| crystal | space group | theory | remark | Pugh's ratio B/G | longitudinal speed of sound [km s⁻¹] | speed of sound (transverse waves) [km s⁻¹] | average sound velocity [km s⁻¹] | Debye characteristic temperature [K] | minimum phonon thermal conductivity [W/(m K)] |
|---|---|---|---|---|---|---|---|---|---|
| Ti5TaRu6 | Immm | DFT (r2SCAN) | metallic, and in good metals electrons carry most of the heat | 1.97 | 6.41 | 3.52 | 3.93 | 478 | 1.3 |
| NiSeO2 | Pm | r²SCAN+U | metallic, and in good metals electrons carry most of the heat | 1.96 | 4.15 | 2.29 | 2.55 | 320 | 0.86 |